Computed values

Q: What does HSE06+D3 give for Na2O2Pd (Cmc2_1, orthorhombic)?
A: The frequency of the highest optical mode at Γ calculated with the HSE06 hybrid functional, neglecting LO–TO splitting is 584 cm⁻¹, the HSE06 Raman efficiency of the most intense line above 50 cm⁻¹ is 72.1 10⁻⁹ per cm and steradian, the strongest-peak-to-total Raman area ratio A_peak/A_total (HSE06) is 26 %, the HSE06 differential Raman cross section per unit volume summed over all non-LO lines above 50 cm⁻¹ is 282.7 10⁻⁹ per cm and steradian and the position of the strongest Raman peak (HSE06) is 566 cm⁻¹.

Q: What does HSE06 give for BiMg2O4 (Fd-3m, cubic)?
A: The frequency of the highest optical mode at Γ calculated with the HSE06 hybrid functional, neglecting LO–TO splitting is 636 cm⁻¹, the maximum IR mode intensity calculated with HSE06 is 2592 km/mol per formula unit, the HSE06 total integrated infrared absorption intensity per unit volume is 57.33 km/mol per Å³ and the relative contribution of the most intense peak to the total infrared intensity at the HSE06 level is 53 %.

Task: estimate the HSE06 result for Ag2GeMgO4 (I-4, tetragonal).
Answer: frequency of the highest optical mode at Γ calculated with the HSE06 hybrid functional, neglecting LO–TO splitting 780 cm⁻¹, maximum IR mode intensity calculated with HSE06 1151 km/mol per formula unit, HSE06 total integrated infrared absorption intensity per unit volume 35.01 km/mol per Å³ and relative contribution of the most intense peak to the total infrared intensity at the HSE06 level 30 %

Task: estimate the HSE06 result for Bi2NiO6 (P4_2/mnm, tetragonal).
Answer: frequency of the highest optical mode at Γ calculated with the HSE06 hybrid functional, neglecting LO–TO splitting 702 cm⁻¹, maximum IR mode intensity calculated with HSE06 1992 km/mol per formula unit, HSE06 total integrated infrared absorption intensity per unit volume 58.53 km/mol per Å³ and relative contribution of the most intense peak to the total infrared intensity at the HSE06 level 30 %

Q: What does HSE06 give for O9Ti2V4 (P-3c1, trigonal)?
A: The frequency of the highest optical mode at Γ calculated with the HSE06 hybrid functional, neglecting LO–TO splitting is 708 cm⁻¹, the maximum IR mode intensity calculated with HSE06 is 7519 km/mol per formula unit, the HSE06 total integrated infrared absorption intensity per unit volume is 143.49 km/mol per Å³, the relative contribution of the most intense peak to the total infrared intensity at the HSE06 level is 34 % and the position of the strongest IR peak (HSE06) is 443 cm⁻¹.

Q: What does HSE06 give for Ba2S8Sn3 (C2/m, monoclinic)?
A: The frequency of the highest optical mode at Γ calculated with the HSE06 hybrid functional, neglecting LO–TO splitting is 337 cm⁻¹, the maximum IR mode intensity calculated with HSE06 is 1439 km/mol per formula unit, the HSE06 total integrated infrared absorption intensity per unit volume is 14.98 km/mol per Å³, the relative contribution of the most intense peak to the total infrared intensity at the HSE06 level is 27 % and the position of the strongest IR peak (HSE06) is 186 cm⁻¹.

Q: What does HSE06+D3 give for LiCaCl3 (Cmc21)?
A: The frequency of the highest optical mode at Γ calculated with the HSE06 hybrid functional, neglecting LO–TO splitting is 410 cm⁻¹, the relative contribution of the most intense peak to the total infrared intensity at the HSE06 level is 18 %, the maximum IR mode intensity calculated with HSE06 is 217 km/mol per formula unit and the HSE06 total integrated infrared absorption intensity per unit volume is 9.94 km/mol per Å³.

Q: What does HSE06 give for tetragonal Ba2CoO7Si2?
A: The frequency of the highest optical mode at Γ calculated with the HSE06 hybrid functional, neglecting LO–TO splitting is 988 cm⁻¹, the maximum IR mode intensity calculated with HSE06 is 1629 km/mol per formula unit, the HSE06 total integrated infrared absorption intensity per unit volume is 40.79 km/mol per Å³ and the relative contribution of the most intense peak to the total infrared intensity at the HSE06 level is 22 %.

Task: estimate the HSE06+D3 result for Ga2InTe3 (C2/m, monoclinic) (remark: relaxed again to an a axis 7% shorter than its try's).
Answer: frequency of the highest optical mode at Γ calculated with the HSE06 hybrid functional, neglecting LO–TO splitting 273 cm⁻¹, relative contribution of the most intense peak to the total infrared intensity at the HSE06 level 18 %, maximum IR mode intensity calculated with HSE06 122 km/mol per formula unit and HSE06 total integrated infrared absorption intensity per unit volume 3.70 km/mol per Å³

Task: estimate the HSE06 result for Cu2GaInTe4 (I-4, tetragonal).
Answer: frequency of the highest optical mode at Γ calculated with the HSE06 hybrid functional, neglecting LO–TO splitting 200 cm⁻¹, maximum IR mode intensity calculated with HSE06 295 km/mol per formula unit, HSE06 total integrated infrared absorption intensity per unit volume 3.74 km/mol per Å³, relative contribution of the most intense peak to the total infrared intensity at the HSE06 level 34 % and position of the strongest IR peak (HSE06) 200 cm⁻¹

Task: estimate the HSE06 result for orthorhombic CaH2.
Answer: frequency of the highest optical mode at Γ calculated with the HSE06 hybrid functional, neglecting LO–TO splitting 1159 cm⁻¹, HSE06 Raman efficiency of the most intense line above 50 cm⁻¹ 130.9 10⁻⁹ per cm and steradian, HSE06 differential Raman cross section per unit volume summed over all non-LO lines above 50 cm⁻¹ 244.0 10⁻⁹ per cm and steradian, strongest-peak-to-total Raman area ratio A_peak/A_total (HSE06) 54 % and position of the strongest Raman peak (HSE06) 769 cm⁻¹

Q: What does HSE06 give for R-phase BiFeO3?
A: The frequency of the highest optical mode at Γ calculated with the HSE06 hybrid functional, neglecting LO–TO splitting is 674 cm⁻¹, the HSE06 Raman efficiency of the most intense line above 50 cm⁻¹ is 799.7 10⁻⁹ per cm and steradian, the HSE06 differential Raman cross section per unit volume summed over all non-LO lines above 50 cm⁻¹ is 3057.4 10⁻⁹ per cm and steradian and the strongest-peak-to-total Raman area ratio A_peak/A_total (HSE06) is 26 %.
As measured, it has a highest zone-centre phonon of 598.84 cm⁻¹ (R3c, E mode, highest Raman-active mode).

Task: estimate the HSE06+D3 result for BaHP (R3m, rhombohedral).
Answer: frequency of the highest optical mode at Γ calculated with the HSE06 hybrid functional, neglecting LO–TO splitting 2223 cm⁻¹, HSE06 Raman efficiency of the most intense line above 50 cm⁻¹ 1912.3 10⁻⁹ per cm and steradian, strongest-peak-to-total Raman area ratio A_peak/A_total (HSE06) 76 %, HSE06 differential Raman cross section per unit volume summed over all non-LO lines above 50 cm⁻¹ 2523.4 10⁻⁹ per cm and steradian and position of the strongest Raman peak (HSE06) 2223 cm⁻¹

Task: estimate the HSE06 result for Cu3O4V (I-42m, tetragonal).
Answer: frequency of the highest optical mode at Γ calculated with the HSE06 hybrid functional, neglecting LO–TO splitting 771 cm⁻¹

Q: What does HSE06 give for Cu2CdSiSe4 (I-42m)?
A: The frequency of the highest optical mode at Γ calculated with the HSE06 hybrid functional, neglecting LO–TO splitting is 424 cm⁻¹, the Raman scattering efficiency of the strongest peak in the 150–450 cm⁻¹ range (HSE06) is 2057.1 10⁻⁹ per cm and steradian, the total Raman scattering efficiency in the 150–450 cm⁻¹ range (HSE06, LO modes excluded) is 4937.2 10⁻⁹ per cm and steradian and the area of the dominant Raman band in the 150–450 cm⁻¹ window normalised to the whole-spectrum area, from the HSE06 hybrid functional is 39 %.

Q: What does HSE06 give for La4MnOS6 (P6_3mc, hexagonal)?
A: The frequency of the highest optical mode at Γ calculated with the HSE06 hybrid functional, neglecting LO–TO splitting is 381 cm⁻¹, the maximum IR mode intensity calculated with HSE06 is 2450 km/mol per formula unit, the HSE06 total integrated infrared absorption intensity per unit volume is 29.10 km/mol per Å³, the relative contribution of the most intense peak to the total infrared intensity at the HSE06 level is 32 % and the position of the strongest IR peak (HSE06) is 185 cm⁻¹.

Q: What does HSE06 give for SrBiO3 (P21/c)?
A: The frequency of the highest optical mode at Γ calculated with the HSE06 hybrid functional, neglecting LO–TO splitting is 588 cm⁻¹, the maximum IR mode intensity calculated with HSE06 is 462 km/mol per formula unit, the HSE06 total integrated infrared absorption intensity per unit volume is 67.46 km/mol per Å³ and the relative contribution of the most intense peak to the total infrared intensity at the HSE06 level is 9 %.

Q: What does HSE06 give for CsTlHg2Se4 (I222)?
A: The frequency of the highest optical mode at Γ calculated with the HSE06 hybrid functional, neglecting LO–TO splitting is 247 cm⁻¹, the Raman scattering efficiency of the strongest peak in the 150–450 cm⁻¹ range (HSE06) is 3006.6 10⁻⁹ per cm and steradian, the total Raman scattering efficiency in the 150–450 cm⁻¹ range (HSE06, LO modes excluded) is 5277.1 10⁻⁹ per cm and steradian, the area of the dominant Raman band in the 150–450 cm⁻¹ window normalised to the whole-spectrum area, from the HSE06 hybrid functional is 40 % and the wavenumber of the most intense Raman band in the 150–450 cm⁻¹ region at the HSE06 level is 158 cm⁻¹.

Q: What does HSE06 give for Ag2Al2STe3 (C2, monoclinic)?
A: The frequency of the highest optical mode at Γ calculated with the HSE06 hybrid functional, neglecting LO–TO splitting is 400 cm⁻¹, the maximum IR mode intensity calculated with HSE06 is 709 km/mol per formula unit, the HSE06 total integrated infrared absorption intensity per unit volume is 9.97 km/mol per Å³, the relative contribution of the most intense peak to the total infrared intensity at the HSE06 level is 32 % and the position of the strongest IR peak (HSE06) is 400 cm⁻¹.

Task: estimate the HSE06 result for BiScO3 (C2/c).
Answer: frequency of the highest optical mode at Γ calculated with the HSE06 hybrid functional, neglecting LO–TO splitting 667 cm⁻¹, maximum IR mode intensity calculated with HSE06 740 km/mol per formula unit, HSE06 total integrated infrared absorption intensity per unit volume 76.86 km/mol per Å³ and relative contribution of the most intense peak to the total infrared intensity at the HSE06 level 14 %

Q: What does HSE06 give for BiNSr3 (Pm-3m, cubic)?
A: The frequency of the highest optical mode at Γ calculated with the HSE06 hybrid functional, neglecting LO–TO splitting is 235 cm⁻¹, the HSE06 Raman efficiency of the most intense line above 50 cm⁻¹ is 0.0 10⁻⁹ per cm and steradian and the HSE06 differential Raman cross section per unit volume summed over all non-LO lines above 50 cm⁻¹ is 0.0 10⁻⁹ per cm and steradian.

Q: What does HSE06 give for CuAl2PSe2 (I-4m2)?
A: The frequency of the highest optical mode at Γ calculated with the HSE06 hybrid functional, neglecting LO–TO splitting is 445 cm⁻¹, the maximum IR mode intensity calculated with HSE06 is 879 km/mol per formula unit, the HSE06 total integrated infrared absorption intensity per unit volume is 15.20 km/mol per Å³, the relative contribution of the most intense peak to the total infrared intensity at the HSE06 level is 45 % and the position of the strongest IR peak (HSE06) is 426 cm⁻¹.

Task: estimate the HSE06 result for AgZn2InTe4 (I-42m).
Answer: frequency of the highest optical mode at Γ calculated with the HSE06 hybrid functional, neglecting LO–TO splitting 177 cm⁻¹, maximum IR mode intensity calculated with HSE06 395 km/mol per formula unit, HSE06 total integrated infrared absorption intensity per unit volume 4.12 km/mol per Å³, relative contribution of the most intense peak to the total infrared intensity at the HSE06 level 38 % and position of the strongest IR peak (HSE06) 164 cm⁻¹

Q: What does HSE06+D3 give for F6In2Zr (P-3m1, trigonal)?
A: The frequency of the highest optical mode at Γ calculated with the HSE06 hybrid functional, neglecting LO–TO splitting is 610 cm⁻¹, the relative contribution of the most intense peak to the total infrared intensity at the HSE06 level is 57 %, the maximum IR mode intensity calculated with HSE06 is 2786 km/mol per formula unit, the HSE06 total integrated infrared absorption intensity per unit volume is 25.84 km/mol per Å³ and the position of the strongest IR peak (HSE06) is 446 cm⁻¹.

Q: What does HSE06 give for Ni2FeSbO6 (R3)?
A: The frequency of the highest optical mode at Γ calculated with the HSE06 hybrid functional, neglecting LO–TO splitting is 720 cm⁻¹, the maximum IR mode intensity calculated with HSE06 is 1734 km/mol per formula unit, the HSE06 total integrated infrared absorption intensity per unit volume is 71.45 km/mol per Å³, the relative contribution of the most intense peak to the total infrared intensity at the HSE06 level is 23 % and the position of the strongest IR peak (HSE06) is 419 cm⁻¹.

Task: estimate the HSE06+D3 result for Cr2Nb2O11 (R-3m).
Answer: frequency of the highest optical mode at Γ calculated with the HSE06 hybrid functional, neglecting LO–TO splitting 1130 cm⁻¹

Task: estimate the HSE06 result for Cd2Mn3O8 (C2/m).
Answer: frequency of the highest optical mode at Γ calculated with the HSE06 hybrid functional, neglecting LO–TO splitting 706 cm⁻¹, maximum IR mode intensity calculated with HSE06 2306 km/mol per formula unit, HSE06 total integrated infrared absorption intensity per unit volume 82.94 km/mol per Å³ and relative contribution of the most intense peak to the total infrared intensity at the HSE06 level 19 %

Q: What does HSE06 give for Sn3SrTe4 (P4/mmm, tetragonal)?
A: The frequency of the highest optical mode at Γ calculated with the HSE06 hybrid functional, neglecting LO–TO splitting is 151 cm⁻¹.

Q: What does HSE06 give for delafossite CuRhO2 (R-3m)?
A: The frequency of the highest optical mode at Γ calculated with the HSE06 hybrid functional, neglecting LO–TO splitting is 712 cm⁻¹, the maximum IR mode intensity calculated with HSE06 is 1265 km/mol per formula unit, the HSE06 total integrated infrared absorption intensity per unit volume is 33.88 km/mol per Å³, the relative contribution of the most intense peak to the total infrared intensity at the HSE06 level is 80 % and the position of the strongest IR peak (HSE06) is 576 cm⁻¹.

Task: estimate the HSE06+D3 result for AsN9 (P2_1/c, monoclinic).
Answer: frequency of the highest optical mode at Γ calculated with the HSE06 hybrid functional, neglecting LO–TO splitting 2312 cm⁻¹, Raman scattering efficiency of the strongest peak in the 150–450 cm⁻¹ range (HSE06) 58.1 10⁻⁹ per cm and steradian, area of the dominant Raman band in the 150–450 cm⁻¹ window normalised to the whole-spectrum area, from the HSE06 hybrid functional 2 % and total Raman scattering efficiency in the 150–450 cm⁻¹ range (HSE06, LO modes excluded) 413.8 10⁻⁹ per cm and steradian

Task: estimate the HSE06+D3 result for SSi (Pnma, orthorhombic).
Answer: frequency of the highest optical mode at Γ calculated with the HSE06 hybrid functional, neglecting LO–TO splitting 437 cm⁻¹, relative contribution of the most intense peak to the total infrared intensity at the HSE06 level 32 %, maximum IR mode intensity calculated with HSE06 459 km/mol per formula unit and HSE06 total integrated infrared absorption intensity per unit volume 36.74 km/mol per Å³

Q: What does HSE06+D3 give for Cl2Hg3 (Fdd2, orthorhombic)?
A: The frequency of the highest optical mode at Γ calculated with the HSE06 hybrid functional, neglecting LO–TO splitting is 251 cm⁻¹, the HSE06 Raman efficiency of the most intense line above 50 cm⁻¹ is 3592.6 10⁻⁹ per cm and steradian, the strongest-peak-to-total Raman area ratio A_peak/A_total (HSE06) is 44 %, the HSE06 differential Raman cross section per unit volume summed over all non-LO lines above 50 cm⁻¹ is 8187.8 10⁻⁹ per cm and steradian and the position of the strongest Raman peak (HSE06) is 113 cm⁻¹.